First-principles data

We ran HSEsol on the point defect Sb_Te (site 4 of 5) in monoclinic HfSeTe (space group Cm, #8) (1 out of 10) and found that its average DOS within approximately ±0.4 eV of the Fermi level is 0.129 states/eV per atom.

We ran r²SCAN on Nb3Mo3PbGe (space group R3) and found that its average DOS within approximately ±0.4 eV of the Fermi level is 0.433 states/eV per atom.

When the point defect Si_Ge (site 1 of 3) in tetragonal Rh5Ge7 (space group I4mm, #107) (1 out of 21) is calculated with r²SCAN, the average DOS within approximately ±0.4 eV of the Fermi level is 0.394 states/eV per atom.

We ran r2SCAN+rVV10 on the point defect P_S (site 4 of 4) in monoclinic Zr2CoS4 (space group Cm, #8) (25% P doping) and found that its average DOS within approximately ±0.4 eV of the Fermi level is 0.238 states/eV per atom, its DOS spin polarization near EF is -45.16 %, its total spin magnetic moment of the cell is 2.026 μ_B and its highest spin magnetic moment among all atomic sites is 1.885 μ_B.

We ran LDA on rhombohedral Na2AgPbCl6 (space group R3, #146) and found that its average DOS within approximately ±0.4 eV of the Fermi level is 0.286 states/eV per atom.

We ran LDA on monoclinic ZrTi4Pt3Si8 (space group Pm, #6) and found that its average DOS within approximately ±0.4 eV of the Fermi level is 0.542 states/eV per atom.

We ran LAK on Mg4Ag3 (space group R-3) (remark: doubtful) and found that its average DOS within approximately ±0.4 eV of the Fermi level is 0.295 states/eV per atom.

When tetragonal Y3NbRu4 (space group P4/mmm, #123) is calculated with PBEsol, the average DOS within approximately ±0.4 eV of the Fermi level is 0.562 states/eV per atom.